* Pb5Se4Te (I4/mmm), neutral He interstitial, 30-atom cell: DFT (PBEsol) computed E_gap (HOMO-LUMO) 0.155 eV
* O₄SbV (I4₁md, tetragonal): hybrid DFT (HSE06) computed E_gap (HOMO-LUMO) 1.700 eV, highest spin magnetic moment among all atomic sites 1.642 μB
* AlAs₇In₇P (Pmm2, orthorhombic): DFT (PBEsol) computed E_gap (HOMO-LUMO) 0.000 eV
* ordered Sn₀.₀₆₂₅Ge₀.₉₃₇₅ (Amm2, orthorhombic), neutral Ge vacancy (site 9 of 11), supercell size: 32 atoms: hybrid DFT (HSE06) computed E_gap (HOMO-LUMO) 0.000 eV
* AsGa₃InSb₃ (Pmm2, orthorhombic), neutral In vacancy, supercell size: 32 atoms: hybrid DFT (HSE06) computed E_gap (HOMO-LUMO) 0.000 eV
* 2H-CuAlO2 (P63/mmc), Zr substituting for Cu, 1 in 8: DFT (r2SCAN) (remark: doubtful: the moment doesn't fit the electron count, so bands are partly filled on this k-mesh) computed E_gap (HOMO-LUMO) 0.000 eV, computed widest band gap in the vicinity of the Fermi level 0.200 eV
* CuSbS2 (P-1), Co substituting for Cu (2-fold site), 1 in 8: DD-r2SCANH computed E_gap (HOMO-LUMO) 0.000 eV
* SeV (Cmcm, orthorhombic), Co on the vanadium site, site fraction 1/16: hybrid DFT (HSE06) computed E_gap (HOMO-LUMO) 1.851 eV, net spin magnetisation per cell 0.000 μB, highest spin magnetic moment among all atomic sites 2.622 μB
* Gd₂O₇V₂ (P1̄, triclinic), neutral Gd vacancy (site 1 of 2), supercell size: 44 atoms: r2SCAN0 (remark: not the ground state) computed E_gap (HOMO-LUMO) 2.140 eV, net spin magnetisation per cell 54 μB, highest spin magnetic moment among all atomic sites 6.954 μB
* Al₂CaO₄ (P2₁/m, monoclinic), C on the O site (site 2 of 4), site fraction 1/32: DFT (r2SCAN) computed E_gap (HOMO-LUMO) 1.437 eV
* Bi₁₀Se₃ (R3̄m, rhombohedral), Te on the Se site (3-fold site), site fraction 1/12: rVV10 computed E_gap (HOMO-LUMO) 0.000 eV
* Bi₂OS₂ (P4/nmm, tetragonal), C on the S site (4-fold site), x_C = 25%: DSH (remark: doubtful: the moment doesn't fit the electron count, so bands are partly filled on this k-mesh) computed E_gap (HOMO-LUMO) 0.000 eV, net spin magnetisation per cell 1.75 μB, highest spin magnetic moment among all atomic sites 1.167 μB
* Mo4SSe5Te2 (P3m1), neutral Mo vacancy (site 3 of 4), 36-atom cell: DFT-LDA computed E_gap (HOMO-LUMO) 0.000 eV
* S₅Se₃Sn₂Zr₂ (P3m1, trigonal), P on the S site (site 4 of 5), site fraction 1/20: PBE0 computed E_gap (HOMO-LUMO) 1.022 eV, net spin magnetisation per cell 1 μB, highest spin magnetic moment among all atomic sites 0.438 μB
* Li3TaSSe3 (R3m), As substituting for Se, 1 in 12: DD-r2SCANH computed E_gap (HOMO-LUMO) 2.593 eV, net spin magnetisation per cell 1 μB, highest spin magnetic moment among all atomic sites 0.338 μB
* In7P2As4Sb (Cm): hybrid DFT (HSE06) computed E_gap (HOMO-LUMO) 0.000 eV